DFT results

Crystal & Symmetry & Case & Theory & Remark & Surface energy per unit area [J m-2] \\
\hline
TiNiSi$_2$ (100) & Pmn2$_1$, No. 31 & 7.6 Å film & vdW-DF-cx & doubtful: it includes the strain energy of another functional's geometry & 1.81 \\
ordered CoGe$_{0.5}$Si$_{0.5}$ (001) & P2$_1$, No. 4 & 9.0 Å film & DFT-PBE & doubtful: it includes the strain energy of another functional's geometry & 1.73 \\
PtTe (11-20) & R-3m, No. 166 & 7.9 Å film & DFT-PBEsol & - & 0.96 \\
CaF2-type nickel disilicide (111) & - & 18.7 Å film & RPBE & doubtful: it includes the strain energy of another functional's geometry & 0.98 \\
CoRh & P4/mmm & (110) surface, 7.5 Å film & DFT (LDA) & doubtful: it includes the strain energy of another functional's geometry & 3.15 \\
HfSiC2 & P63mc & (11-20) surface, 5.0 Å film & DFT-PBEsol & doubtful: it includes the strain energy of another functional's geometry & 1.81 \\
ordered Ta$_{0.5}$Nb$_{0.5}$N (100) & Imm2, No. 44 & 5.9 Å film & WC & doubtful: it includes the strain energy of another functional's geometry & 3.37 \\
Al$_5$InN$_6$ (010) & C2/m, No. 12 & 8.9 Å film & DFT-PBEsol & - & 3.34 \\
hexagonal Gd2O3 & P-3m1 & (0001) surface, 11.7 Å film & PET-OMat-S+D3(BJ) (machine-learned potential) & - & 1.06 \\
tetragonal tungsten silicide (001) & I4/mmm, No. 139 & 11.7 Å film & DFT-PBEsol & - & 2.83 \\
Mg$_2$PCl (11-20) & P-6m2, No. 187 & 11.2 Å film & DFT-r2SCAN & - & 0.34 \\
Na$_3$WMo$_2$O$_6$ (100) & C2/m, No. 12 & 10.1 Å film & r²SCAN+D3(BJ)-ATM & doubtful: it includes the strain energy of another functional's geometry & 1.51 \\
CuPt-ordered InAs$_{0.5}$Sb$_{0.5}$ (11-20) & - & 9.1 Å film & revPBE & doubtful: it includes the strain energy of another functional's geometry & 0.29 \\
Pd$_3$Ni (001) & C2/c, No. 15 & 6.6 Å film & EAM (force field) & - & 1.52 \\
LiP$_5$ (100) & Pna2$_1$, No. 33 & 15.8 Å film & DFT-PBEsol & doubtful: it includes the strain energy of another functional's geometry & 0.74 \\
Mg2Pb & Fm-3m & (111) surface, 4.0 Å film & PW91 & doubtful: it includes the strain energy of another functional's geometry & 0.46 \\
Rb$_2$PdAgF$_6$ (100) & I4/mmm, No. 139 & 6.1 Å film & DFT-r2SCAN & doubtful: it includes the strain energy of another functional's geometry & 0.42 \\
antifluorite dipotassium hexachloroplatinate (111) & - & 17.3 Å film & DFT-PBE & - & 0.06 \\
marcasite iron ditelluride (001) & - & 7.7 Å film & DFT-r2SCAN & doubtful: it includes the strain energy of another functional's geometry & 1.06 \\
YInN2 & I41/amd & (001) surface, 9.3 Å film & LAK & doubtful: it includes the strain energy of another functional's geometry & 0.95 \\
Na$_2$HF (110) & P4/mmm, No. 123 & 9.4 Å film & PBEsol+D3(BJ) & doubtful: it includes the strain energy of another functional's geometry & 0.50 \\
LaYAl6 & P-6m2 & (11-20) surface, 16.1 Å film & DFT-r2SCAN & doubtful: it includes the strain energy of another functional's geometry & 1.21 \\
In2AlNP2 & P3m1 & (11-20) surface, 7.7 Å film & DFT-PBEsol & - & 0.70 \\
Ga$_2$AlP$_3$ (100) & Imm2, No. 44 & 11.7 Å film & PBE+D3 & doubtful: it includes the strain energy of another functional's geometry & 0.99 \\